Computed values

MACE-MPA-0 (machine-learned potential) run on BaSrRu₂O₆ (barium strontium ruthenium oxide) (Amm2) finished: lowest zone-center optical phonon frequency (negative if imaginary) = 79.95 cm-1
PBE+U run on MgFeF₄ (magnesium iron fluoride) (Cmmm) finished: lowest zone-center optical phonon frequency (negative if imaginary) = 72.77 cm-1
rev-vdW-DF2 run on SnZnS₂ (tin zinc sulfide) (P4mm) finished: lowest zone-center optical phonon frequency (negative if imaginary) = 63.02 cm-1
GGA-PBEsol run on HfSnSe₄ (hafnium tin selenide), atomically thin sheet finished: lowest zone-center optical phonon frequency (negative if imaginary) = 30.16 cm-1
RPBE run on CuAl₃ intermetallic (C2/m) finished: lowest zone-center optical phonon frequency (negative if imaginary) = 118.5 cm-1
MACE-MPA-0+D3(BJ) (machine-learned potential) run on Sc3In2N5 (R-3m), +1.5% biaxial strain in the (0001) plane, other dimensions held finished: lowest zone-center optical phonon frequency (negative if imaginary) = 72.22 cm-1
MACE-MPA-0+D3(BJ) (machine-learned potential) run on Mo₂S₃Se (P3m1) finished: lowest zone-center optical phonon frequency (negative if imaginary) = 23.14 cm-1
CHGNet 0.3.0 (machine-learned potential) run on La₂RuAlO₆ (lanthanum ruthenium aluminum oxide) (P4/mmm) finished: lowest zone-center optical phonon frequency (negative if imaginary) = -240.8 cm-1
LDA run on AlGaNP (P3m1) finished: lowest zone-center optical phonon frequency (negative if imaginary) = 75.48 cm-1
LDA run on MoTe₂ (molybdenum telluride), atomically thin sheet, uniaxial ΔL/L0 = +0.8% along the in-plane direction orthogonal to a shortest lattice vector finished: lowest zone-center optical phonon frequency (negative if imaginary) = 119.6 cm-1
PET-OMAD-S (machine-learned potential) run on AlBN₂ (P3m1) finished: lowest zone-center optical phonon frequency (negative if imaginary) = 157.1 cm-1
rigid-ion Morse (force field) run on MgZnO₂ (magnesium zinc oxide) (R3̄m), under biaxial strain of -0.5% in the (0001) plane finished: lowest zone-center optical phonon frequency (negative if imaginary) = 199.6 cm-1